Crystal  Space group  System  Functional  Remark  Result  lab value
PbRhF6  R-3m  -  PBEsol+SOC  -  net spin moment 0.1 μB per atom  -
Pb₂SnNbO₆  P4/mmm, no. 123  -  DFT-PBEsol  -  enthalpy of formation -1.8 eV/atom  -
LaAuZn2Si  Imm2  +2.4% uniaxial strain along [100], other dimensions held  DFT-PBEsol  -  DOS near E_F (about ±0.2 eV) 0.365 states/eV per atom; E_strain 5.038 meV per atom; σ (uniaxial, tension positive) 3.596 GPa  -
SiSSe  Pm  -  HSE06+D3  -  E − E(Pmm2 ordering) -4.584 meV per atom  -
As₄GeS₈  F4̄3m, no. 216  external pressure of 1.5 GPa  vdW-DF3-opt2  -  volume per atom 22 A^3/atom  -
Sc₅Ag₄Tl  P4/mmm, no. 123  -  DFT-r2SCAN  doubtful: the average over energy may be far from the value at the Fermi level itself, and can even change the other way  DOS near E_F (about ±0.2 eV) 0.752 states/eV per atom  -
TaNb2MoC4  P-1  C2/m order  DFT-PBEsol  -  volume per atom 11 A^3/atom  -
LuMn2B6  Immm  -  TM  -  net spin moment 0.2 μB per atom  -
TaAl₈  I4/mmm, no. 139  -  DFT-HSE06  -  volume per atom 16 A^3/atom  -
Ca2CdZnSe4  Amm2  -  BEEF-vdW  -  volume per atom 32 A^3/atom  -
NbV2P  Cmcm  -  DFT-PBEsol  -  theoretical band gap 0.0 eV  -
MoWIr₆Ge₈  R3, no. 146  -  DFT-PBEsol  -  volume per atom 15 A^3/atom  -
FeRhPd2  P4/mmm  on the lattice of FeRhNi2  PET-OMat-S (machine-learned potential)  -  single-crystal elastic constant C44 222.9 GPa; Hill-averaged Poisson ratio 0.342; longitudinal sound speed in the polycrystalline material 7.022 km/s; S-wave velocity of the polycrystalline material 3.440 km/s; θ_D from elastic constants 501.4 K  -
Mg₂Al₂Se₅  P3̄m1, no. 164  shear strain of +3% between the [11̄00] and [0001] directions  DFT-r2SCAN  -  m_e* 0.21 m_e  -
HgGe₂SnSe₄  Cmmm, no. 65  cell parameters taken from HgGe₂SnS₄  DFT-HSE06  -  theoretical band gap 0.0 eV  -
PuB12  Fm-3m  -  DFT-r2SCAN  -  net spin moment 0.3 μB per atom  -
In₃Ga₂P₂As₃  Imm2, no. 44  -  PET-OMat-S (machine-learned potential)  -  lowest zone-centre optic mode frequency (negative when imaginary) 46.78 cm⁻¹  -
Ta₆W₅Nb  Immm, no. 71  -1.5% biaxial (001) strain at constant perpendicular cell length  r2SCAN+SOC  -  DOS near E_F (about ±0.4 eV) 0.820 states/eV per atom  -
EuCu₂Al₃  P6/mmm, no. 191  -  DFT-PBEsol  -  theoretical band gap 0.0 eV  -
SbNiF₆  R3̄, no. 148  external pressure of 1.5 GPa  DFT-r2SCAN  -  net spin moment 0.1 μB per atom  -
LiLa₂TaO₆  P2₁/c, no. 14  -  r2SCAN+D3(BJ)-ATM  -  m_e* 2.16 m_e  -
Cu₂NiO₂  C2/c, no. 15  ferromagnetic alignment  DFT-PBEsol  -  net spin moment 0.4 μB per atom  -
CrAu₆In  P4/mmm, no. 123  alternating spin-up and spin-down (110) planes  DFT-PBEsol  -  DOS near E_F (about ±0.4 eV) 0.410 states/eV per atom; largest single-site spin moment (m_max) 3.628 μ_B; energy referenced to the state obtained from a ferromagnetic (FM) initial guess -0.26 meV per Cr atom  -
CuGaTe₂  Pm, no. 6  -  DFT (LDA)  -  theoretical band gap 0.0 eV  CuGaTe2 (chalcopyrite, I-42d): band gap = 1.18 eV